Calculated properties

formula; space group; case; functional; remark; result
Sc2In2As3F3; C2; -; PBEsol; -; "onset of strong absorption (10 per μm) 1.261 eV; reflectance at 589 nm 41.44 %; refractive index at 589 nm 3.679; extinction coefficient at 589 nm 1.798; refractive index at 193 nm 1.258; extinction coefficient at 193 nm 1.588"
Cs2 Te3; #36; uniaxial strain ε = -1% along [100]; HSE06@PBE; -; calculated smallest direct gap 1.179 eV
Co2 Ga1 Hf2 In1 Ir2; #115; -; PET-OMat-S (machine-learned potential); -; volume 15.7 Å³/atom
Mg1 Rh2 Sn2 Y1; #164; -; HSE06; -; "density of states within about 0.2 eV of the Fermi level 0.361 states/eV per atom; shear modulus (Hill average) 44.53 GPa; Young's modulus (Hill average) 115.9 GPa; elastic constant C11 195.3 GPa; elastic constant C12 84.00 GPa; elastic constant C13 58.27 GPa"
KRbCd2Rh2Cl12; C2; -; PBEsol; doubtful; hole mass (harmonic mean over directions) 3.213 m_e
Bi1 La1 O6 Sn2; #148; uniaxial strain ε = +1.5% along [11-20]; HSE06@PBE; doubtful: the k-points may have missed a band edge, or a crossing of bands; calculated band gap 2.19 eV
BaSrHgGe; F-43m; -; r2SCAN; -; "shear modulus (Hill average) 22.41 GPa; Young's modulus (Hill average) 55.17 GPa; elastic constant C11 66.38 GPa; elastic constant C12 18.07 GPa; elastic constant C44 21.32 GPa; Poisson's ratio (Hill average) 0.231"
Ag2Ga2STe3; Pm; P1 order with 50% unlike pairs; LDA; doubtful: it includes the strain energy of another functional's geometry; energy relative to the C2 order 98.31 meV/atom
CoAgSb6; R-3; -; PBEsol; -; volume 23.8 Å³/atom
Al2 As2 In1 Sb1; #8; -; r²SCAN+SOC; -; hole mass (harmonic mean over directions) 0.172 m_e
Ag4 Ba1 Y1; #216; -; PBEsol; -; "reflectance at 589 nm 58.77 %; refractive index at 589 nm 1.883; extinction coefficient at 589 nm 3.156; refractive index at 193 nm 0.877; extinction coefficient at 193 nm 1.599"
Pb5GeSe3S3; P4/mmm; on the lattice of Pb5SnSe3S3; HSE06; -; calculated smallest direct gap 0.790 eV